Simulation summary

With r2SCAN+rVV10, we obtain for PbSnNb2S4 (P3m1) (element: Sn) a maximum isomer shift difference Δδ between ¹¹⁹Sn sites of 0.12 mm/s and a ΔEQ(¹¹⁹Sn) of 1.12 mm/s.